Simulation summary

Q: What does r2SCAN+rVV10 give for H$_{2}$S/Co(0001), clean surface (coverage 1.19 per nm², intact) (remark: at best metastable, as a reacted form is lower in r2SCAN+rVV10)?
A: The d$_{min}$(S_ads-Co_surf) is 2.21 Å and the largest change in S–H bond distance upon adsorption is 0.020 Å.

Task: estimate the vdW-DF2 result for MeSH adsorbed on bare CoSi2(111), ending in a Si-Co-Si trilayer (coverage 0.91 per nm², intact).
Answer: d$_{min}$(S_ads-Co_surf) 2.39 Å